Simulation summary

1. reconstructed amorphous InGaZnO<sub>4</sub> with OH, plus 3.4 HCl per nm², recoil ejection of Cl from the surface, 5.656 eV Cl recoil perpendicular to and away from the surface, outermost site, 1 Cl–Zn surface bond, cell area 1.16 nm², 0 K, one run: r2SCAN molecular dynamics (remark: the fragment may still share charge with the slab where its flight was stopped; a learned potential made the glass) atomic-sphere magnetic moment of the Cl at t = 10.3 fs 0.00 Bohr magnetons, atomic-sphere magnetic moment of the Cl at t = 19.3 fs 0.00 Bohr magnetons, atomic-sphere magnetic moment of the Cl at t = 29.8 fs 0.00 Bohr magnetons, atomic-sphere magnetic moment of the Cl at t = 41.8 fs 0.00 Bohr magnetons, atomic-sphere magnetic moment of the Cl at t = 56.8 fs 0.00 Bohr magnetons, atomic-sphere magnetic moment of the Cl at t = 71.8 fs 0.00 Bohr magnetons
2. interstitial O near the interface of amorphous Al2O3 on bixbyite In2O3(001), 0.4 Å into the amorphous Al2O3 from interface 2, bonded to 2 Al + 1 In at charge +2, bonded to 4 Al at charge -2: HSE06 (remark: one site in one model; the glass itself may hold the carrier; the defect moves or rebonds away from this site; its depth differs with its charge; a lower state of another sort isn't counted; this method missed its lab check; includes rebonding) mass-weighted distortion ΔQ (+2/+1) 9.2 amu^½ Å
3. Hf<sub>0.5</sub>Zr<sub>0.5</sub>O<sub>2</sub> on Si(001) with an interfacial SiO<sub>2</sub> layer, interstitial H (charge +1; 1.4 Å into the amorphous Hf0.5Zr0.5O2 from the SiO2/Hf0.5Zr0.5O2 interface nearest the channel's lower face; nearest its centre are H at 0.0 Å, O at 1.0 Å and O at 1.9 Å) in a stack: PBEsol on HSE06 geometries (remark: atoms' shifts narrowly missed their lab check; one small model of the interface) O 1s ΔBE due to the defect (initial state, single atom, r = 1.0 Å from the defect centre) 0.88 eV, O 1s ΔBE due to the defect (initial state, single atom, r = 1.9 Å from the defect centre) 0.44 eV, defect-induced O 1s BE shift without final-state effects (mean of 2 atoms 2.6 Å from the defect center) 0.09 eV, Si 2p ΔBE due to the defect (initial state, single atom, r = 2.8 Å from the defect centre) 0.20 eV, change in Hf 4f binding energy on introducing the defect (initial-state model, single atom, lower in value of 2 kinds of site 2.8 Å from the defect centre) 0.11 eV, initial-state ΔBE(Hf 4f) due to the defect (single atom, higher ΔBE of 2 site types 2.8 Å from defect center) 0.48 eV
4. Hf<sub>0.5</sub>Zr<sub>0.5</sub>O<sub>2</sub> in the tetragonal P42/nmc phase with 12.5% lanthanum and 6.25% tungsten substitution on the cation sublattice, fully relaxed, single Hf<sub>13</sub>Zr<sub>13</sub>La<sub>4</sub>W<sub>2</sub>O<sub>64</sub> SQS: r2SCAN+rVV10 (remark: the tetragonal cell is distorted, and is tetragonal only on average) mean bond length around Hf 2.103 Å